Calculated properties

## NaNpO₃ (space group Cc)
r2SCAN shifted to the HSE06 gap results
refractive index in the long-wavelength limit: 2.08
ε_∞: 4.32
n(589 nm): 2.17
double refraction at long wavelengths: 0.099
birefringence at 589 nm: 0.113
Abbe's number: 12

## BaCo(SeO3)2 (space group C2/c)
r2SCAN+U results
energy offset ΔE to the next same-spin valence band: 0.00 eV

## LaInGeSe₄ (space group P2₁)
r2SCAN+rVV10 results
modulus of elasticity in shear: 14.3 GPa
elastic modulus: 36.0 GPa
transverse contraction ratio: 0.26
mass density: 5.36 g/cm3
K: 24.4 GPa
universal anisotropy: 0.78

## RhPt₃ (space group Pm3̄m)
DFT-r2SCAN results
EFG tensor eigenvalue V_zz for Rh: 0.00 ×10²¹ V/m²

## BaBe₂(PO₄)₂ (space group P3̄m1)
DFT-r2SCAN results
average Bader charge of Ba: 1.72 e
average Bader charge of Be: 1.78 e
average Bader charge of P: 3.91 e
average Bader charge of O: -1.64 e

## NaCd₄As₃ (space group R3̄m)
DFT-r2SCAN results
single-crystal elastic constant C11: 89.8 GPa
single-crystal elastic constant C12: 38.3 GPa
single-crystal elastic constant C13: 20.2 GPa
single-crystal elastic constant C33: 50.3 GPa
single-crystal elastic constant C44: 16.2 GPa
single-crystal elastic constant C14: -0.5 GPa

## Sc2Co3Pt (space group P63/mmc)
DFT-r2SCAN results
per-atom electron population of the occupied Sc(3d) states: 1.9
mean energy of the filled scandium 3d states measured from the Fermi level: -2.39 eV
per-atom electron population of the occupied Co(3d) states: 7.8
mean energy of the filled cobalt 3d states measured from the Fermi level: -2.44 eV
per-atom electron population of the occupied Pt(5d) states: 9.0
mean energy of the filled platinum 5d states measured from the Fermi level: -4.14 eV

## infinite-layer CaCuO₂
DFT-r2SCAN results
remark: With all its spins parallel, the crystal lies 39 meV per spin above this order in r2SCAN, which is far less than in the model. So its spins don't follow the model, and none of these values can be relied on
T_N: 246 K
mean-field ordering temperature: 390 K
paramagnetic Curie temperature θ_p: -364 K
spin wave (SW) bandwidth W_SW: 597 meV
maximum magnon propagation speed: 170 km/s
minimum magnon velocity v_min: 38 km/s

## SrCo₃Si₂ (space group P6/mmm)
DFT-r2SCAN results
reflectivity (450 nm): 37 %
reflectivity (550 nm): 50 %
reflectivity (633 nm): 51 %
reflectivity (650 nm): 52 %

## CeBr3Cl (space group C2/m)
r2SCAN+rVV10 results
dE_g/dP: -41.8 meV/GPa
calculated volume deformation potential of the band gap a_V: 0.55 eV
calculated V(∂E_g^dir/∂V): 0.65 eV
K: 13.3 GPa

## Y₃IrAl₃Sn₂ (space group P6̄2m)
DFT-r2SCAN results
bulk modulus K: 88 GPa

## Sr₂Zn₄GaAl₃ (space group P4̄m2)
DFT-r2SCAN results
wavelength of the reflectance dip: 430 nm
R_min at the reflectivity dip: 52 %